First-principles data

Q: What does PBE give for a neutral Fe-on-Cr antisite in CrFeO3 (R-3) (40-atom cell) (remark: doubtful: the cell isn't fully relaxed)?
A: The net spin magnetic moment per cell is 14 μ_B and the maximum atom-resolved spin moment is 3.769 μ_B.

Task: estimate the MACE-MPA-0 (machine-learned potential) result for FeNi2 (Pmmm).
Answer: compression modulus 190 GPa